DFT results

[DFT-r2SCAN] ScAl3AsS3 [Immm]: avg. distance from Al to its 6 NNs = 2.619 Å
[DFT-r2SCAN] Al3Se2S2 [C2/m]: avg. distance from Al to its 6 NNs = 2.538 Å
[DFT-HSE06] Al3InSc2N6 [Pm, #6]: avg. distance from Al to its 6 NNs = 2.090 Å